Simulation summary

Q: What does rev-vdW-DF2 give for the elementary step MoOCl4* + Al* → MoOCl3* + AlCl* on Mo(110) (remark: this method missed its lab check; the barrier may be too low, as DFT didn't follow the whole path; no saddle was found on the path)?
A: The barrier along the proposed path, relative to the separately adsorbed reactants is 0.05 eV.

Q: What does rev-vdW-DF2 give for AlCl(ad) + H(ad) → Al(ad) + HCl(ad) on Al/Co-terminated CoAl(110) (remark: this method missed its lab check; no saddle was found on the path; the top lies below the separated reactants or products)?
A: The barrier along the proposed path, relative to the separately adsorbed reactants is 2.46 eV.

Task: estimate the r2SCAN+rVV10//rev-vdW-DF2 result for the reaction Ru(EtCp)(dmpd)* + O* → Ru(cyclo[C(CHCH3)CHCHCHCH])(dmpd)* + OH* on Ru(0001) (dmpd: 2,4-dimethylpentadienyl) (remark: the same calculation in rev-vdW-DF2 missed its lab check; an adsorbed state has a lower form, perhaps behind a barrier; no saddle, and the path may rise further).
Answer: barrier along the proposed path, relative to the separately adsorbed reactants 1.56 eV

Task: estimate the rev-vdW-DF2 result for the Langmuir–Hinshelwood reaction between Al(CH3CH(CH2)CH3)3* and ScI3* yielding Al(CH3CH(CH2)CH3)3I* and ScI2* on the Al/Sc-terminated Al3Sc(111) slab (remark: this method missed its lab check; no saddle, and the path may rise further; the top lies below the separated reactants or products).
Answer: barrier along the proposed path, relative to the separately adsorbed reactants 0.88 eV

Q: What does RPBE//rev-vdW-DF2 give for the reaction AlH3Cl* + RuCl3* → RuHCl3* + AlH2Cl* on the Al-terminated RuAl(100) surface (remark: a bond is so stretched that an adsorbate may be little more than its pieces; the barrier may be far too high, as the path may not begin at the reactant's lowest pose; no saddle was found on the path)?
A: The barrier along the proposed path, relative to the separately adsorbed reactants is 0.94 eV.

Q: What does RPBE//rev-vdW-DF2 give for the reaction TiCl* + H* → Ti* + HCl* on Si/Ti-terminated C54-TiSi2(131) (axes a < b < c) (remark: freeing the products takes more than this barrier; no saddle, and the path may rise further; a reactant or product has no intact minimum)?
A: The barrier along the proposed path, relative to the separately adsorbed reactants is 2.01 eV.

Q: What does rev-vdW-DF2 give for the reaction Al(CH3)2* + RhCl3* → Al(CH3)2Cl* + RhCl2* on Al/Rh-terminated RhAl(110) (remark: this method missed its lab check; close to its periodic image, so may depend on the cell's size; no saddle, as the path falls straight to the products; the top lies below the separated reactants or products)?
A: The barrier along the proposed path, relative to the separately adsorbed reactants is -0.27 eV.

Q: What does rev-vdW-DF2 give for the elementary step TiBr* + H* ⟶ Ti* + HBr* on N/Ti-terminated TiN(100) (remark: this method missed its lab check; freeing the products takes more than this barrier; no saddle, and the path may rise further; a reactant or product has no intact minimum)?
A: The barrier along the proposed path, relative to the separately adsorbed reactants is 2.03 eV.

Task: estimate the RPBE//rev-vdW-DF2 result for the reaction TiCl2* + H* → TiCl* + HCl* on Si-terminated TiSi(210) (axes b < c < a) (remark: a stray imaginary mode, so a lower structure may lie near; no saddle was found on the path).
Answer: barrier along the proposed path, relative to the separately adsorbed reactants 2.36 eV

Q: What does RPBE//rev-vdW-DF2 give for the conversion of MoO2(NH2)Br* and H* to MoO2(NH2)* and HBr* on the mixed Mo–N termination of β-Mo2N(001) (remark: the program warned about an electronic state; probably too high; no saddle, and the path may rise further; the top lies below the separated reactants or products)?
A: The barrier along the proposed path, relative to the separately adsorbed reactants is 2.07 eV.

Task: estimate the RPBE//rev-vdW-DF2 result for the Langmuir–Hinshelwood reaction of Ta(NH2)I4* with H* yielding Ta(NH2)I3* and HI* on N-terminated epsilon-TaN(10-11) (remark: close to its periodic image, so may depend on the cell's size; the barrier may be far too high, as the path may not begin at the reactant's lowest pose; no saddle, and the path may rise further).
Answer: barrier along the proposed path, relative to the separately adsorbed reactants 3.29 eV

Task: estimate the rev-vdW-DF2 result for the reaction HCl* + O* → OH* + Cl* on Rh(111) (remark: this method missed its lab check; no saddle, as the path falls straight to the products; the top lies below the separated reactants or products).
Answer: barrier along the proposed path, relative to the separately adsorbed reactants -0.05 eV